Computed values

Formula; Symmetry; System; Functional; Remark; Energy of substitution [eV]
W2Mo2S5Se3; Cm; Cr substituting for Mo (next to 5 S and 1 Se), 1 in 4; MACE-MPA-0+D3(BJ) (machine-learned potential); -; 1.3
WSiGe; Pmmn; point defect Zr_W (next to 6 Ge and 4 Si), substituted fraction x = 1/8; r2SCAN; -; -0.8
Zn4Si3GeN8; P1; point defect C_N (site 6 of 8), substituted fraction x = 1/16; PBEsol; -; 3.9
NiCu2Li; P4/mmm; point defect Mg_Li, substituted fraction x = 1/8; PBEsol; doubtful: it includes the strain energy of another functional's geometry; -0.2
BiSbTe3; -; point defect Mn_Bi in a sheet, substituted fraction x = 1/4; MACE-MPA-0 (machine-learned potential); -; 0.4
In5P2As3; Cm; Si substituting for P (site 2 of 2), 1 in 6; PET-OMAD-S (machine-learned potential); -; 1.3
ordered Si1.5Ge0.5C; I-4m2; point defect As_Ge, substituted fraction x = 1/5; MACE-MPA-0 (machine-learned potential); doubtful: it relaxed to a cell whose proportions differ from the given one's by over 8%; -0.2
Pb2Ti2P3F3; P2/m; Si substituting for P (site 1 of 2), 1 in 9; PBEsol; -; 1.1
ZrNbO4; P-4m2; P substituting for O (next to 2 Nb), 1 in 16; PBE; -; 4.9
Ge3Si3N8; Pm; Sb substituting for Ge (site 2 of 3), 1 in 6; PBEsol; -; 4.3
Mg3Ag13; P4mm; point defect In_Ag (site 8 of 9), substituted fraction x = 1/26; PBE; doubtful: it includes the strain energy of another functional's geometry; 0.2
cubic BaSnO3; Pm-3m; Tl substituting for Ba, 1 in 8; r2SCAN; doubtful: it includes the strain energy of another functional's geometry; 6.6
PdNiSi; P31m; Ga substituting for Si (next to 3 Ni and 6 Pd), 1 in 9; r2SCAN; -; 0.3
LiAuS; Fddd; point defect Zn_Li, substituted fraction x = 1/8; r2SCAN; -; 3.0
In2AlN3; P3m1; point defect Pb_Al (site 2 of 2), substituted fraction x = 1/6; PET-OMat-S (machine-learned potential); -; 3.8
ordered Hf0.25Ti0.75N; R-3m; point defect Sn_Ti (site 2 of 2), substituted fraction x = 1/12; PET-MAD-S 1.6 (machine-learned potential); -; 6.3
NiZnAl4; I422; point defect Mn_Ni, substituted fraction x = 1/4; PET-OMat-S (machine-learned potential); -; 0.9
Sc3Al2N5; C2/m; Si substituting for N (next to 4 Al and 2 Sc), 1 in 15; PBEsol; -; 7.4
Cu3Sn; P63/mmc; point defect In_Sn, substituted fraction x = 1/6; r2SCAN+SOC; doubtful: it includes the strain energy of another functional's geometry; -0.1
Au5Sb; R32; Cd substituting for Sb, 1 in 4; PET-OMAD-S (machine-learned potential); -; -0.8
Cs2Mg2Br3I3; P-6m2; Cu substituting for Mg, 1 in 6; LDA; doubtful: it includes the strain energy of another functional's geometry; 3.8
CoNi2Si6; P-3m1; point defect Ge_Si (next to 3 Co, 1 Ni and 6 Si), substituted fraction x = 1/24; PBEsol; -; 0.7
CaIn2Si2; P2; point defect Ge_Si (5-fold site), substituted fraction x = 1/12; r2SCAN; doubtful: it includes the strain energy of another functional's geometry; -0.4
Ga4Al3Sb7; Cm; point defect As_Sb (site 1 of 7), substituted fraction x = 1/21; MACE-MPA-0 (machine-learned potential); -; -0.4
ordered Si0.5Ge0.25Sn0.25; P3m1; point defect S_Ge, substituted fraction x = 1/9; PBEsol; -; -0.1
Ta4CN; P-3m1; B substituting for C, 1 in 4; PBEsol; doubtful; 0.4
Sc2InN3; P-3m1; point defect Si_N (next to 3 In and 3 Sc), substituted fraction x = 1/12; PBEsol; doubtful: it includes the strain energy of another functional's geometry; 5.8
YSc3InN5; I4mm; Ge substituting for N (next to 2 Sc and 4 Y), 1 in 25; PBE; doubtful: it includes the strain energy of another functional's geometry; 6.9
ScSnSe2I; I-4m2; point defect Li_Sn, substituted fraction x = 1/5; PBE; doubtful; -1.2
ordered ZnS0.5Se0.5; P-4m2; point defect Te_S, substituted fraction x = 1/8; PBEsol; doubtful: it includes the strain energy of another functional's geometry; 1.0
TiO2; P3121; point defect Nb_Ti, substituted fraction x = 1/9; SevenNet-l3i5 (machine-learned potential); -; 1.3
NaSn2; C2/m; point defect Ge_Sn (site 2 of 5), substituted fraction x = 1/16; MACE-MPA-0 (machine-learned potential); -; 0.3